DFT results

Compound, System, Functional, Remark, Result
"near-interfacial V_O defect with one Se atom added, a-SiO2 on a-InGaZnO4, model #2", "depth in a-InGaZnO4 = 0.5 Å, relative to interface 1", TASK, one site in one model; the glass itself may hold the carrier; includes a wider rearrangement of the stack; the same calculation in HSE06 missed its lab check, transition level above valence band of amorphous InGaZnO4 (+2/0) 0.58 eV
an O vacancy with added S near the interface of amorphous Al2O3 on amorphous InGaZnO4, 1.2 Å into the amorphous Al2O3 from interface 1, DFT (r2SCAN), one site in one model; one charge is only metastable; the glass itself may hold the carrier; the same calculation in HSE06 missed its lab check, transition level above valence band of amorphous InGaZnO4 (+2/0) 0.28 eV; transition level above valence band of amorphous InGaZnO4 (+1/0) 0.05 eV
O_i point defect near the interface of a-HfO2 on a-InGaZnO4, "0.5 Å into the amorphous HfO2 from interface 1, bonded to 1 Hf + 1 O + 1 Zn at charge 0, bonded to 1 Hf + 1 In + 1 Zn at charge -2", HISS, one site in one model; a metastable level in HSE06; its depth differs with its charge; the same calculation in HSE06 missed its lab check, transition level above valence band of amorphous InGaZnO4 (0/-1) 3.09 eV